Computed values

Task: estimate the AM05 result for a neutral La vacancy in LaSbTe in P4/nmm (24-atom cell) (remark: doubtful).
Answer: density of electronic states g(E) within roughly 0.4 eV on either side of the Fermi level 0.476 states/eV per atom

Task: estimate the TPSS result for a substitutional Cd impurity at the Al site in AgCuAl in Imm2, No. 44 (20% Cd).
Answer: density of electronic states g(E) within roughly 0.4 eV on either side of the Fermi level 0.227 states/eV per atom